First-principles data

According to ωB97M-V//ωB97X-D3(BJ), the gas-phase dissociation tBuCHO⁺ → tBu⁺ + HCO (parent molecule: 2,2-dimethylpropanal) (remark: not checked against measurements) has a fragmentation energy at 0 K of 0.66 eV.

According to ωB97M-V//ωB97X-D3(BJ), the gas-phase dissociation ZnH(hmds)⁻ → ZnH + hmds⁻ (hmds: bis(trimethylsilyl)amido) (remark: not checked against measurements; the ion is at best metastable) has a fragmentation energy at 0 K of 1.39 eV.

At the ωB97M-V//ωB97X-D3(BJ) level, the AlCl3 + H2O⁺ product channel in the gas-phase dissociation of AlCl3(OH2)⁺ (remark: not checked against measurements) shows a fragmentation energy at 0 K of 3.21 eV.

According to ωB97M-V//ωB97X-D3(BJ), the reaction ScFCl2⁺(g) → ScFCl⁺(g) + Cl(g) (remark: not checked against measurements) has a fragmentation energy at 0 K of 1.36 eV.

According to ωB97M-V//ωB97X-D3(BJ), the gas-phase dissociation tBu-dad⁻ → (CH3)2CNCHCHNC(CH3)3 + CH3⁻ (parent molecule: 1,4-di-tert-butyl-1,4-diazabutadiene) (remark: not checked against measurements) has a fragmentation energy at 0 K of 2.98 eV.

At the ωB97M-V//ωB97X-D3(BJ) level, the gas-phase dissociation SH(NMe2)⁺ → S(NMe2)⁺ + H (remark: not checked against measurements) shows a fragmentation energy at 0 K of 2.85 eV.

According to ωB97M-V//ωB97X-D3(BJ), formation of the O⁺ fragment ion from gaseous HfOI2⁺ by neutral loss of HfI2 (remark: not checked against measurements; spin-contaminated) has a fragmentation energy at 0 K of 11.69 eV.

According to ωB97M-V//ωB97X-D3(BJ), the gas-phase dissociation SiH2I2⁺ (rearranged) → SiH2I + I⁺ (remark: not checked against measurements) has a fragmentation energy at 0 K of 4.06 eV.

At the ωB97M-V//ωB97X-D3(BJ) level, formation of the H⁺ fragment ion from gaseous BH(OH)2⁺ by neutral loss of B(OH)2 (remark: not checked against measurements) shows a fragmentation energy at 0 K of 6.86 eV.

At the ωB97M-V//ωB97X-D3(BJ) level, the gas-phase dissociation CoCl(NH2)⁻ → Co(NH2) + Cl⁻ (remark: not checked against measurements; spin-contaminated) shows a fragmentation energy at 0 K of 2.59 eV.

At the ωB97M-V//ωB97X-D3(BJ) level, the gas-phase dissociation WF3(OH)⁻ → WF3⁻ + OH (remark: not checked against measurements) shows a fragmentation energy at 0 K of 4.92 eV.

At the ωB97M-V//ωB97X-D3(BJ) level, the gas-phase dissociation Ni(MeCp)F⁺ → NiF⁺ + MeCp (remark: not checked against measurements; spin-contaminated) shows a fragmentation energy at 0 K of 4.40 eV.

At the ωB97M-V//ωB97X-D3(BJ) level, the gas-phase dissociation MoO(acac)⁺ → MoO⁺ + acac (acac: acetylacetonato) (remark: not checked against measurements; a ground state's spin is unsure) shows a fragmentation energy at 0 K of 6.17 eV.

According to ωB97M-V//ωB97X-D3(BJ), the gas-phase dissociation SiF2(NCO)⁻ → SiF2⁻ + NCO (remark: not checked against measurements) has a fragmentation energy at 0 K of 5.26 eV.

According to ωB97M-V//ωB97X-D3(BJ), the gas-phase dissociation HNC⁺ → CN + H⁺ (parent molecule: hydrogen isocyanide) (remark: not checked against measurements) has a fragmentation energy at 0 K of 6.37 eV.

According to ωB97M-V//ωB97X-D3(BJ), the gas-phase dissociation CF3CHFCF3⁻ (much stretched) → CF3CHFCF2⁻ (rearranged) + F (parent molecule: 1,1,1,2,3,3,3-heptafluoropropane) (remark: not checked against measurements) has a fragmentation energy at 0 K of 2.58 eV.

At the ωB97M-V//ωB97X-D3(BJ) level, bond cleavage in gaseous MoHF3⁻ yielding MoF3⁻ and a neutral H atom (remark: not checked against measurements; a ground state's spin is unsure) shows a fragmentation energy at 0 K of 2.74 eV.

According to ωB97M-V//ωB97X-D3(BJ), the gas-phase dissociation PH2Et⁺ → PHEt⁺ (rearranged) + H (remark: not checked against measurements) has a fragmentation energy at 0 K of 2.46 eV.

At the ωB97M-V//ωB97X-D3(BJ) level, the dissociation of rearranged TiH3(SH)⁺ into TiH2(SH) and H⁺ in the gas phase (remark: not checked against measurements) shows a fragmentation energy at 0 K of 8.18 eV.

According to ωB97M-V//ωB97X-D3(BJ), the gas-phase dissociation InMe(NCO)⁺ → In(NCO)⁺ + CH3 (remark: not checked against measurements) has a fragmentation energy at 0 K of 3.04 eV.

At the ωB97M-V//ωB97X-D3(BJ) level, bond cleavage in gaseous SiHI2⁻ yielding SiHI⁻ and a neutral I atom (remark: not checked against measurements) shows a fragmentation energy at 0 K of 3.21 eV.

According to ωB97M-V//ωB97X-D3(BJ), the gas-phase dissociation HfCp(OH)3⁺ → Hf(OH)3⁺ + Cp (remark: not checked against measurements) has a fragmentation energy at 0 K of 2.30 eV.

At the ωB97M-V//ωB97X-D3(BJ) level, gas-phase elimination of an atomic iodine anion from GeHI2⁻ to leave GeHI (remark: not checked against measurements) shows a fragmentation energy at 0 K of 1.65 eV.

According to ωB97M-V//ωB97X-D3(BJ), the gas-phase dissociation YEtCl2⁻ (rearranged) → YCl2⁻ + C2H5 (remark: not checked against measurements) has a fragmentation energy at 0 K of 2.21 eV.

According to ωB97M-V//ωB97X-D3(BJ), formation of the SiH⁻ fragment ion from gas-phase Si2H3⁻ by neutral loss of SiH2 (parent molecule: disilenyl radical) (remark: not checked against measurements) has a fragmentation energy at 0 K of 3.29 eV.

According to ωB97M-V//ωB97X-D3(BJ), the gas-phase dissociation C6F14⁻ (much stretched) → CF3CFCF2CF2CF2CF3⁻ + F (parent molecule: perfluorohexane) (remark: not checked against measurements) has a fragmentation energy at 0 K of 2.20 eV.

At the ωB97M-V//ωB97X-D3(BJ) level, the gas-phase dissociation InH3(NMe3)⁺ (in loosely held pieces) → InH2(NMe3)⁺ + H (remark: not checked against measurements) shows a fragmentation energy at 0 K of 0.03 eV.

According to ωB97M-V//ωB97X-D3(BJ), the gas-phase dissociation Ir(SiH3)(CO)⁺ (rearranged) → Ir(CO) + SiH3⁺ (remark: not checked against measurements; includes a large, rough spin-orbit shift; unsure, as CCSD(T) disagrees) has a fragmentation energy at 0 K of 3.34 eV.

At the ωB97M-V//ωB97X-D3(BJ) level, the gas-phase dissociation SiMe2(SMe)⁻ → SiMe(SMe)⁻ + CH3 (remark: not checked against measurements) shows a fragmentation energy at 0 K of 3.06 eV.

According to ωB97M-V//ωB97X-D3(BJ), the gas-phase dissociation Nb(SH)5⁺ (rearranged) → Nb(SH)4⁺ + SH (remark: not checked against measurements) has a fragmentation energy at 0 K of 1.12 eV.

According to ωB97M-V//ωB97X-D3(BJ), gas-phase elimination of an atomic sulfur anion from WOS⁻ to leave WO (remark: not checked against measurements; a ground state's spin is unsure) has a fragmentation energy at 0 K of 4.85 eV.

According to ωB97M-V//ωB97X-D3(BJ), the gas-phase dissociation SiMe(OSiH3)⁺ → SiMe + SiH3O⁺ (rearranged) (remark: not checked against measurements) has a fragmentation energy at 0 K of 3.64 eV.